According to rev-vdW-DF2, an individual Si adatom on a bare (100)-oriented cubic TaN substrate with structural distortion (remark: not checked against measurements; the adatom is metastable, as it's lower once it enters or rearranges the surface; a soft, vacancy-free slab, unlike the real crystal) has an adsorption energy from the free atom (negative if bound) of -4.413 eV.
At the rev-vdW-DF2 level, Pt in place of one Al atom in the top plane of the Al/Ni-terminated NiAl(110) surface shows a height of Pt above the clean surface's top atoms of -0.10 Å, a displacement of Pt from the lattice site of 0.10 Å, a distance from Pt to the nearest Ni of 2.59 Å, a distance from Pt to the nearest Al of 2.73 Å, a Bader charge of Pt of -1.10 e and a largest displacement of a host atom of 0.15 Å.
According to r2SCAN, Al$_{2}$O$_{3}$ [R$\bar{3}$c] (corundum-type structure, in compression along [10-10], other stresses relaxed) (remark: past the first instability in r2SCAN) has a volume change (at 20% compressive strain) of -11.4 %, a volume change (at 22% compressive strain) of -12.6 %, a volume change (at 24% compressive strain) of -13.9 %, a volume change (at 25% compressive strain) of -14.5 % and a volume change (at 25.5% compressive strain) of -14.3 %.
According to rev-vdW-DF2, a layer of atomic O on the Si-terminated IrSi(011) surface (axes b < a < c, 5.1 O atoms/nm²) (remark: this method missed its lab check on pure metals; the layer reconstructs the surface, and other reconstructions may be lower; metastable, as a structure with a displaced host atom lies lower) has a mean adsorption energy per O atom (O taken from gaseous H2O minus H2, negative if exothermic) of -0.16 eV.
According to scalar-relativistic r²SCAN, an isolated S⁰–Sr⁰ atom pair (lowest electronic state found) has a highest occupied orbital energy (1.1 Å apart) of -2.92 eV, a highest occupied orbital energy (1.2 Å apart) of -2.35 eV, a highest occupied orbital energy (1.3 Å apart) of -2.98 eV, a highest occupied orbital energy (1.4 Å apart) of -2.77 eV, a highest occupied orbital energy (1.5 Å apart) of -3.08 eV and a highest occupied orbital energy (1.6 Å apart) of -2.53 eV.
According to binary-encounter-Bethe (BEB) theory on Hartree-Fock orbitals with an ωB97M-V threshold, gaseous WO(NH2)2 (name: diamidooxotungsten) (remark: not checked against measurements; Hartree-Fock's electronic state may differ from DFT's) has a peak total electron-impact ionization cross section of 11.4 Å² and an electron energy at the peak of the ionization cross section of 78 eV.
According to DD-RSH-CAM, Cl at an interstitial site in B3 AlP (remark: a lower state may be missing; this method missed its lab check) has a transition level above valence band (+1/-1) of 1.63 eV and a transition level below conduction band (+1/-1) of 0.86 eV.
At the HSE06 level, the O self-interstitial complexed with Ga-site Al in beta-Ga$_{2}$O$_{3}$ [C2/m] (charge +1, spin 1/2, on the Ga site with 6 O at a mean 2.00 Å, about C1 symmetry, nucleus: O with 1 O at 1.31 Å and 1 Al at 1.91 Å, part of the defect and with the most spin) shows a net p spin on the atom (in its PAW sphere) of 0.436 electrons.
According to RPA@PBEsol//r²SCAN+rVV10, the reaction O(surface) + 2 HBr(g) → 2 Br(surface) + H2O(g) on surface obtained from bare rutile TiO$_{2}$(110) by removing 0.9 O per nm² and incorporating 2 Br for every O lost (1.15 nm² cell) (remark: not checked against measurements; a rebuilt layer, which a real surface needn't reach; sensitive to the slab's thickness) has a mean reaction energy (from zero up to this coverage) of -1.21 eV.
At the r²SCAN+rVV10 level, AlCl3/Au(111), clean surface (molecularly adsorbed at 0.86 per nm²) (remark: this method missed its lab check; the real surface's reconstruction is left out; counts from the monomer, though the vapour can be largely dimers) shows an adsorption energy (negative if bound) of -1.30 eV.
According to rev-vdW-DF2, atomic Cl adlayer on Ni/Si-terminated NiSi(111) (1.16 nm² cell) (remark: not checked against measurements; the surface itself rearranges) has a mean formation energy per adsorbate (11.2 per nm², against Cl2(g)) of -1.54 eV.
At the DD-PBE0 on HSE06 geometries level, Al on Si's site next to Zn on Si's site in diamond cubic Si [Fd-3m] (charge 0, spin 1/2, about Cs symmetry, nucleus: Si with 4 Si at 2.35 to 2.36 Å, 3.8 Å from the atom with the most spin, mean of 2 alike) (remark: the cell is far too small for this state; the isotropic part lacks core polarization) shows an isotropic ²⁹Si hyperfine coupling a of -4.19 MHz and an axial ²⁹Si hyperfine coupling b (A∥ = a + 2b) of -3.28 MHz.
According to RPBE//rev-vdW-DF2, the bond-breaking step N$_{2}$H$_{4}$* → NH$_{2}$NH* + hydrogen adatom on molybdenum (110) with a preadsorbed (CH$_{3}$)$_{3}$CN density of 1.7 nm⁻² (1.75 nm² cell) (remark: the clean surface's cell may differ in width) has an energy of the transition state less that on the clean surface, both relative to the gas of 0.09 eV.
At the transition-state theory on optB88-vdW//r²SCAN+rVV10 level, H2 adsorbed on a full inhibitor layer of bis(dimethylamino)dimethylsilane (bound by SiMe2(NMe2)2 → SiC4H12N* + C2H6N*; 1.3 per nm²) on bare W(110) slab (1.48 nm² cell) (remark: r2SCAN+rVV10 missed its lab check on layers' densities and losses) shows a log10 of the rate constant of molecular desorption in s⁻¹ (150 °C) of 11.9, a log10 of the rate constant of molecular desorption in s⁻¹ (250 °C) of 11.9, a log10 of the rate constant of molecular desorption in s⁻¹ (350 °C) of 11.8 and a log10 of the rate constant of molecular desorption in s⁻¹ (450 °C) of 11.8.
According to PBEsol ΔSCF on r²SCAN+rVV10 geometries, a Cl atom (bonded to Si of the surface) of reacted ZrCl4 (split into Cl3Zr (on O) and Cl (on Si)) on amorphous SiO$_{2}$ with a surface Si-CH$_{3}$ density of 4.1 nm⁻² (coverage 0.69 per nm²) (remark: not checked against measurements; one small patch, and a learned potential made the glass; other products may be lower) has a core-level Cl 2p3/2 binding-energy shift (relative to Cl bonded to Zr in gaseous ZrCl4) of -1.36 eV.
At the HISS level, N on O's site in monoclinic HfO2 [P21/c] (on the O site with 3 Hf neighbours at a mean 2.08 Å, net spin 1 μB at charge 0 and 0 μB at charge -1, in a metastable form at charge -1) (remark: one charge is never the lowest (negative U); such values missed their lab check) shows a vertical emission energy if radiative (electron capture at charge 0) of 2.44 eV and a vertical photoionization energy (electron release from charge -1) of 5.00 eV.
According to rev-vdW-DF2, an adlayer of atomic Cl on Co(0001) (0.85 nm² cell) has a work function (1.2 per nm²) of 5.17 eV, a mean Bader charge per adsorbate (1.2 per nm²) of -0.50 e, a work function (2.4 per nm²) of 5.16 eV, a mean Bader charge per adsorbate (2.4 per nm²) of -0.50 e, a work function (4.7 per nm²) of 5.20 eV and a mean Bader charge per adsorbate (4.7 per nm²) of -0.49 e.
According to a collision-limit estimate on r²SCAN-D4//PBE0-D3(BJ), the gas-phase reaction PdI2 → PdI + I (remark: not checked against measurements) has a log10 of an upper bound on the high-pressure rate constant in s⁻¹ (200 °C) of -5.4, a log10 of an upper bound on the high-pressure rate constant in s⁻¹ (300 °C) of -1.7 and a log10 of an upper bound on the high-pressure rate constant in s⁻¹ (400 °C) of 0.9.
At the RPBE//rev-vdW-DF2 level, the reaction chain-C6* → CCCC* + C2* on Si-terminated PtSi(011) (axes b < a < c) (chain-C6: a chain of bare carbon atoms) (remark: not checked against measurements) shows a reaction energy (each species adsorbed separately) of 1.21 eV.
At the HSE06 on r²SCAN geometries level, an O atom (bonded to 2 In, 1 Ga and 1 Zn; 2.49 Å from the defect) at an O vacancy holding two H (charge 0; as two H on metals; the missing O was bonded to 2 In, 1 Ga and 1 Zn; nearest metals Ga at 2.1 Å, In at 2.2 Å, Zn at 2.3 Å, In at 2.5 Å and Zn at 3.2 Å) in amorphous InGaZnO$_{4}$ (remark: such values missed their lab check; a learned potential made the glass) shows a quadrupole coupling C_Q of ¹⁷O of -2.64 MHz.
At the PBEsol on r²SCAN+rVV10 geometries level, a short-circuited TaN(111)/GaN(0001)/TaN(111) capacitor with a wurtzite film and N-terminated electrodes (8 cation planes thick, rock-salt TaN strained to fit the film, abrupt single-domain model) (remark: not checked against measurements; an electrode reconstructed) shows an out-of-plane electric field in the film (negative if it opposes the polarization) of -1.5 MV/cm.
According to HSE06, O at an interstitial site in YAl$_{3}$N$_{4}$ [Cm] (an ordered alloy) has a distance from the O atom to its nearest neighbour, N (charge 0) of 1.51 Å and a distance from the O atom to its nearest neighbour, Al (charge -2) of 1.74 Å.
According to DD-r²SCAN, Be at an interstitial site in GaN (in its lowest form at each charge) (remark: not checked against measurements) has a relaxation volume (charge +2, Fermi level at the valence band top) of 6.9 Å³, a relaxation volume (charge +2, Fermi level at the conduction band bottom) of 18.9 Å³, a slope of the formation energy with tensile biaxial strain in the (001) plane (charge +2, Fermi level at the valence band top) of -133 meV/% and a slope of the formation energy with tensile strain under uniaxial stress along [100] (charge +2, Fermi level at the valence band top) of -45 meV/%.
According to RPBE//rev-vdW-DF2, CH$_{3}$C(CH$_{2}$)(CH$_{3}$)N(a) → CH$_{3}$C(CH$_{3}$)N(a) + CH$_{2}$(a) at the Si-terminated TaSi$_{2}$(10$\bar{1}$2) surface (remark: not checked against measurements; the surface itself rearranges) has a reaction energy (each species adsorbed separately) of 0.13 eV.
According to scalar-relativistic ωB97M-V, an isolated Ti⁰–Pd⁰ atom pair (lowest electronic state found, relative to the separate atoms) (remark: not checked against measurements) has an interaction energy (2 Å apart) of -1.074 eV.
According to r²SCAN+rVV10, a substrate-free ZrO$_{2}$ film with a thickness of 12 cation layers, cut parallel to the (110) plane of the polar Pca21 crystal (polar axis c, bare) (remark: not checked against measurements) has a surface energy (mean of both faces) of 1.89 J/m², an energy relative to the bulk monoclinic (P21/c) phase of 399.9 meV per cation, an energy of the crystal that it was cut from relative to the bulk monoclinic (P21/c) phase of 34.8 meV per cation and a magnitude of the difference between its faces' vacuum levels of 0.01 eV.
At the optB88-vdW//rev-vdW-DF2 level, cleavage of iodine from surface-bound SiBr$_{3}$I, with SiBr$_{3}$ and I both staying adsorbed, on tetragonal WSi$_{2}$(112) terminated by silicon (remark: the same calculation in rev-vdW-DF2 missed its lab check; an adsorbate has partly split) shows an activation barrier from the adsorbed reactant of 0.33 eV.
According to B2GP-PLYP-D3(BJ)//ωB97X-D3(BJ), the gas-phase dissociation GaMe(SMe) → GaMe + SMe (remark: not checked against measurements) has a bond dissociation energy at 0 K of 1.85 eV.
At the r²SCAN-D4//ωB97X-D3(BJ) level, the gas-phase dissociative electron attachment e⁻ + EtOH → CH2OH⁻ + CH3 (parent molecule: ethanol) (remark: not checked against measurements) shows a thermochemical threshold energy at 0 K of 3.75 eV.
At the r²SCAN ΔSCF on r²SCAN+rVV10 geometries level, a C atom (bonded to 2 H, O and C; one of 2 alike) of gaseous diethyl ether (Et2O) (isolated molecule) shows a core-level C 1s binding energy (from the vacuum level, calibrated to one measured line) of 291.99 eV, a core-level C 1s binding-energy shift (relative to C bonded to 4 H in gaseous CH4) of 1.15 eV, an initial-state part of the C 1s shift (relative to C bonded to 4 H in gaseous CH4) of 1.77 eV and a final-state (screening) part of the C 1s shift (relative to C bonded to 4 H in gaseous CH4) of -0.62 eV.
At the r²SCAN+rVV10 level, the band of the scissor of NH2 bonded to Mo and Si (one mode per cell) at the reacting site after the step Mo(CO)6 → Mo(CO)5* + CO on β-Si3N4(0001) with 6.0 NH2 and 6.0 NH per nm² (1.5 nm² cell) (remark: such values missed their lab check in r2SCAN+rVV10; the product may have lower forms) shows a harmonic wavenumber of 1585 cm-1 and a harmonic wavenumber with D in place of H of 1163 cm-1.
At the HSE06 + Boltzmann transport with a constant mean free path level, CaCu$_{2}$Ge$_{2}$ [I4/mmm] (r2SCAN structure) (remark: the same calculation in r2SCAN missed its lab check) shows an apparent carrier density from the size of the mean Hall coefficient at 295 K of 6.57 ×10²² cm⁻³ and a Hall mobility at 295 K per nm of mean free path of 0.758 cm²/(V s).